First-principles data

MACE-MPA-0 (machine-learned potential) run on RbLiZnO2 in P3m1 finished: C44 = 30.71 GPa, Voigt-Reuss-Hill Poisson ratio ν_VRH = 0.266, polycrystalline longitudinal sound velocity = 5.067 km s⁻¹, shear sound speed (polycrystalline) = 2.863 km s⁻¹, elastic-constant Debye temperature TD = 392.8 K
DD-r2SCANH run on I4 K2 Se1 in No. 139, +1.12% shear strain between [001] and [110] finished: calculated band gap = 3.11 eV
PBEsol run on C3 Hf2 Ta1 in No. 164 finished: D(E) averaged from about 0.2 eV below to about 0.2 eV above EF = 0.235 states/eV per atom, G_VRH = 213.7 GPa, VRH-averaged elastic modulus E = 511.3 GPa, C11 = 557.0 GPa, C12 = 132.7 GPa, C13 = 152.7 GPa
PET-OMat-S (machine-learned potential) run on Cs1 Cu1 Mg1 Se2 in No. 67 (remark: without LO-TO splitting) finished: highest optical phonon frequency at Γ = 321 1/cm
r²SCAN run on NbAg3Au in Cm finished: cell volume per atom = 17.3 Å³ per atom
PBEsol run on Ag2GeS3 in Cc finished: elastic-constant Debye temperature TD = 221.5 K
HSE06 run on Al4 Cd1 P4 Te1 in No. 160, +2% uniaxial strain along [11-20], other dimensions held finished: calculated minimum vertical band gap = 1.505 eV
r²SCAN run on γ-TiAl in P4/mmm finished: cell volume per atom = 16.1 Å³ per atom
SG4 run on As1 Br3 Sr3 in No. 221 finished: static dielectric constant ε0 = 10.7
rVV10 run on Pt3 S8 Sn1 in No. 12 finished: min. optical phonon freq. at Γ (imag. as negative) = 32.58 1/cm
PBEsol run on Cr3Si (trichromium silicide) in No. 225, +0.8% uniaxial strain along [001] finished: calculated band gap = 0.00 eV; vs measured: unstrained Cr3Si (A15, Pm-3n): band gap 0 eV (metallic, no gap)
r²SCAN run on C1 Zr3 in No. 71 finished: theoretical density = 6.138 g/cm3, average nearest-neighbor distance = 2.287 Å, length of lattice vector a = 3.351 Å, cell parameter along the b axis = 4.572 Å, lattice constant c = 10.09 Å, average distance from the Zr site to its 2 nearest neighbors = 2.288 Å